DFT results

At the DFT (PBE) level, the neutral Vac(C) defect in α-tungsten carbide (under -3% of biaxial strain in the (0001) plane, 36-atom cell) (remark: doubtful) shows an average DOS within approximately ±0.4 eV of the Fermi level of 0.195 states/eV per atom.